With r²SCAN+rVV10, we obtain for a substrate-free film of 2 cation layers cut parallel to (10-10) from a wurtzite-type GaN crystal (P63mc) (uncovered surfaces) (remark: not checked against measurements; the film left that phase as it relaxed, and what it became depends on the search) an excess normal force per unit width per face along the 3.19 Å cell edge (positive in tension) of -2.85 N/m, an excess in-plane normal force per unit width per face perpendicular to the 3.19 Å cell edge (positive in tension) of -5.01 N/m and an unsigned excess shear stress τ per film face along the cell's 3.19 Å side of 0.00 N/m.